Calculated properties

| Formula | Space group | Theory | Energy of formation [eV/atom] |
|---|---|---|---|
| tetragonal CoCuNi2 | P4/mmm | DFT-r2SCAN | 0.02 |
| orthorhombic CrNiPt3 | Cmcm | DFT-r2SCAN | -0.27 |
| triclinic Mo2Nb3W2 | P-1 | DFT-r2SCAN | -0.06 |
| tetragonal Ge3IrNi12 | P4/mmm | DFT-r2SCAN | -0.15 |